Simulation summary

1. RbVF4·2H2O (space group C2/c), (100) surface, terminated by half a plane of Rb, with H beneath, from the bulk band edges: HSE06 VBM depth below vacuum 5.62 eV
2. RhNb (space group Pmma), (101) surface, Rh-terminated, with Nb beneath: r2SCAN workfunction 4.39 eV
3. KBi4F13 (space group I-4), Ba on K's site, in the growth that favours it most: r²SCAN with HSE06 band edges formation energy ΔEf with the Fermi level at the center of the bandgap -0.83 eV
4. YAG (Al5Y3O12), substitutional Ti on the Y site: HSE06 (+1/0) level relative to the valence band maximum 2.78 eV, (+1/0) level's depth below the conduction band minimum 3.53 eV, (0/−1) level relative to the valence band maximum 4.89 eV, (0/−1) level's depth below the conduction band minimum 1.42 eV
5. ZrBiO4 (space group P-1): r2SCAN formation energy -2.38 eV atom⁻¹
6. Ga2InAg3Se6 (space group I-4), (105) surface, Ag-terminated, with Se beneath, from the bulk band edges: r²SCAN+rVV10 VBM depth below vacuum 5.61 eV
7. BiNbO4 (space group P-1), Bi vacancy, site 2i at 0.22 0.17 0.13, in the growth that favours it most: r²SCAN with HSE06 band edges (remark: further charges may be stable) formation energy ΔEf with the Fermi level at the center of the bandgap 1.25 eV
8. orthorhombic Cu2GeSe3 (space group Imm2), (011) surface, ending in half a plane of Cu over Se and Cu: r2SCAN workfunction 4.45 eV
9. TmNi2B2C (space group I4/mmm), (112) surface, ending in B over TmNi2C: r2SCAN isotropic surface stress f (tensile positive) 2.0 N/m
10. Ir3Ba4O10 (space group Cmce), neutral vacancy on the Ba sublattice, 8f position, fractional coordinates 0, 0.04, 0.36, barium-rich environment: r2SCAN E_f (unrelaxed) 7.13 eV, change in total magnetization 2 μB
11. NaLiB2N2H10 (space group P-1), O on N's site, site 2i at 0.49 0.22 0.12, in equilibrium with the phases into which the crystal would decompose: r²SCAN with HSE06 band edges formation energy ΔEf with the Fermi level at the center of the bandgap 2.52 eV
12. CNAS (NbAl3Ca3Si2O14), substitutional N on the O site, 6g (0.09, 0.23, 0.76), in the defect's most favourable growth limit: r²SCAN with HSE06 band edges formation energy ΔEf with the Fermi level at the center of the bandgap 2.24 eV
13. 3R-ScAgO2, Sc on the Ag site, reservoirs: phases into which the host would decompose: r²SCAN with HSE06 band edges energy of formation for net charge +2 with the electron chemical potential at the VBM 2.18 eV, energy of formation for net charge +1 with the electron chemical potential at the VBM 4.17 eV, energy of formation for net charge 0 with the electron chemical potential at the VBM 6.67 eV, energy of formation for net charge -1 with the electron chemical potential at the VBM 10.05 eV, energy of formation for net charge -2 with the electron chemical potential at the VBM 14.35 eV
14. In3AsSe6 (space group P-1): r²SCAN+rVV10 formation energy -0.51 eV atom⁻¹
15. MgAlCrO4 (space group Imma), (013) surface, ending in half a plane of Cr over 2 O, from the bulk band edges: r²SCAN+U VBM depth below vacuum 5.88 eV
16. Tb2BaS4 (space group Pnma), substitutional Cl on the S site, 4c site (0.48, 0.25, 0.28): r²SCAN+rVV10 with HSE06 band edges (remark: 4f levels left out) (+1/0) level relative to the valence band maximum 2.55 eV, (+1/0) level's depth below the conduction band minimum 0.03 eV